the aqueous cleavage of the Si-O bond of Si(OH)F2-OSiH3 (a cluster model of SiO2) by HF2⁻, 3 further explicit waters, etchant at 1 mol/L, associative path; DLPNO-CCSD(T)/CBS//B3LYP-D4 plus ωB97M-V/SMD solvation (remark: this method missed its lab check; the change with temperature is unreliable); log10(k_Eyring/s⁻¹) per bond at 80 °C with 1 mol/L etchant 5.7
reaction Ni(Me-amd)* → Ni(CH3NC(CH3)NCH2)* + H* on Al/Ni-terminated NiAl(110), Me-amd: N,N'-dimethylacetamidinate; r2SCAN+rVV10//rev-vdW-DF2 (remark: the same calculation in rev-vdW-DF2 missed its lab check); transition-state energy relative to the adsorbed reactant 1.04 eV